Computed values

crystal  symmetry  case  theory  offset of the empty surface band minimum below the bulk CBM [eV]  isotropic surface stress f (tensile positive) [N/m]
LiNb13O33  C2/m  (0 0 1) face, top layer half a plane of LiO2, then Nb  DFT-r2SCAN  0.48  1.7